## Sc5Ir3 (P-1), Hf substituting for Sc (site 2 of 3), 1 in 20
PBEsol results
ΔE_sub: 0.17 eV